DFT results

Q: What does r2SCAN give for SrMg₉Al₃ (C2/m)?
A: The CIELAB lightness L* is 92, the CIELAB a* (+ red, − green) is 0.00, the b* value is 0.00 and the CIE 1976 a,b chroma is 0.00.

Q: What does r²SCAN+rVV10 give for Ag2PSe5 (P1)?
A: The CIELAB lightness L* is 64, the CIELAB a* (+ red, − green) is -4, the b* value is -4 and the CIE 1976 a,b chroma is 5.

Task: estimate the r2SCAN result for HfTi₂Ru (Immm).
Answer: CIELAB lightness L* 80, CIELAB a* (+ red, − green) -1, b* value 1 and CIE 1976 a,b chroma 1

Q: What does r2SCAN give for FePt₅Cu₂ (I4/mmm)?
A: The CIELAB lightness L* is 86, the CIELAB a* (+ red, − green) is -1, the b* value is 3 and the CIE 1976 a,b chroma is 4.

Task: estimate the r2SCAN result for Sr3Cu2Ge4 (C2/m).
Answer: CIELAB lightness L* 71, CIELAB a* (+ red, − green) -3, b* value 2 and CIE 1976 a,b chroma 3

Task: estimate the r2SCAN result for Ca₃LaS₄ (Cmmm).
Answer: CIELAB lightness L* 33, CIELAB a* (+ red, − green) 0.00, b* value -11 and CIE 1976 a,b chroma 11

Q: What does r2SCAN give for Mg₂Pd₃Pt (Cmmm)?
A: The CIELAB lightness L* is 82, the CIELAB a* (+ red, − green) is -1, the b* value is 3 and the CIE 1976 a,b chroma is 3.

Task: estimate the r²SCAN+rVV10 result for Y₆As₅Te (C2/m).
Answer: CIELAB lightness L* 67, CIELAB a* (+ red, − green) -2, b* value 0.00 and CIE 1976 a,b chroma 2

Q: What does r2SCAN give for CaMgGa (Pnma)?
A: The CIELAB lightness L* is 83, the CIELAB a* (+ red, − green) is 2, the b* value is 4 and the CIE 1976 a,b chroma is 5.

Task: estimate the r2SCAN result for Sc₂Pt₄AlGe (Amm2).
Answer: CIELAB lightness L* 76, CIELAB a* (+ red, − green) -2, b* value 3 and CIE 1976 a,b chroma 3

Task: estimate the r²SCAN+rVV10 result for Sr₂LaInO (P4/mmm).
Answer: CIELAB lightness L* 74, CIELAB a* (+ red, − green) 1, b* value 4 and CIE 1976 a,b chroma 4

Q: What does r2SCAN give for PrRe₄Si₂ (Cmmm)?
A: The CIELAB lightness L* is 71, the CIELAB a* (+ red, − green) is 1, the b* value is -5 and the CIE 1976 a,b chroma is 5.

Task: estimate the r2SCAN result for Sr₂PdIn₂Sn₄ (I4/mmm).
Answer: CIELAB lightness L* 85, CIELAB a* (+ red, − green) -2, b* value 2 and CIE 1976 a,b chroma 2

Task: estimate the r2SCAN result for Y₄Ni₂SnGe₄ (C2/m).
Answer: CIELAB lightness L* 76, CIELAB a* (+ red, − green) 0.00, b* value 6 and CIE 1976 a,b chroma 6

Task: estimate the r2SCAN result for Mn₂NiPtN (P4/mmm).
Answer: CIELAB lightness L* 77, CIELAB a* (+ red, − green) -1, b* value 1 and CIE 1976 a,b chroma 1

Q: What does r2SCAN give for Y3Cu4Ge2Si2 (Immm)?
A: The CIELAB lightness L* is 74, the CIELAB a* (+ red, − green) is 2, the b* value is -1 and the CIE 1976 a,b chroma is 3.

Task: estimate the r2SCAN result for La₃Mg₂Zn₇ (R-3m).
Answer: CIELAB lightness L* 82, CIELAB a* (+ red, − green) -2, b* value 2 and CIE 1976 a,b chroma 3

Task: estimate the r2SCAN result for Ta₄C₃N (Pm-3m).
Answer: CIELAB lightness L* 91, CIELAB a* (+ red, − green) -4, b* value 24 and CIE 1976 a,b chroma 25

Task: estimate the r2SCAN result for Nb₄Ru (C2/m).
Answer: CIELAB lightness L* 84, CIELAB a* (+ red, − green) 0.00, b* value 5 and CIE 1976 a,b chroma 5

Q: What does r2SCAN give for La₂NiPd₃Sb₄ (P-4m2)?
A: The CIELAB lightness L* is 75, the CIELAB a* (+ red, − green) is 0.00, the b* value is 4 and the CIE 1976 a,b chroma is 4.

Q: What does r2SCAN give for CrMnRu (Imma)?
A: The CIELAB lightness L* is 84, the CIELAB a* (+ red, − green) is 2, the b* value is 1 and the CIE 1976 a,b chroma is 2.

Q: What does r²SCAN+rVV10 give for La6P2TeS3 (C2/m)?
A: The CIELAB lightness L* is 46, the CIELAB a* (+ red, − green) is -10, the b* value is -18 and the CIE 1976 a,b chroma is 20.

Q: What does r2SCAN give for Co₂IrSi (F-43m)?
A: The CIELAB lightness L* is 77, the CIELAB a* (+ red, − green) is -5, the b* value is -4 and the CIE 1976 a,b chroma is 6.

Q: What does r2SCAN give for Nb₂PdIn (Pmma)?
A: The CIELAB lightness L* is 79, the CIELAB a* (+ red, − green) is 1, the b* value is 0.00 and the CIE 1976 a,b chroma is 1.